Within LAK on r²SCAN geometries, an In atom (bonded to 6 O at 2.12 to 2.28 Å) in amorphous InGaZnO4 of low density (5.53 g/cm³) (defect-free, quenched sample 2) (remark: such values missed their lab check, which had only other elements; a learned potential made the glass) is found to have a QCC C_Q for In-115 of -122 MHz.